Simulation summary

compound; functional; q at EF = E_VBM + Eg/2 [e]
S on Sb's site in free-standing monolayer antimonene (buckled honeycomb); rev-vdW-DF2; 0.00